CaPtP (space group P213), neutral O interstitial, 24-atom cell, from the pure elements by BLYP (remark: doubtful: it includes the strain energy of another functional's geometry) => defect formation energy -2.69 eV
Ba$_{3}$H$_{4}$S$_{2}$Sr (space group Cm, no. 8) by r²SCAN => energy of formation -1.33 eV/atom